| Compound | Case | Theory | Remark | A$_{iso}$(115In) of the atom with the highest spin population, q = +1 [MHz] |
|---|---|---|---|---|
| V_O defect in the interface region of a-SiO$_2$ on a-InGaZnO$_4$, interface model 2 | 2.3 Å into the amorphous InGaZnO4 from interface 1, at a site bonded to 1 Ga + 1 In + 1 Zn | hybrid DFT (HSE06) | one site in one model; this method missed its lab check | 2966.9 |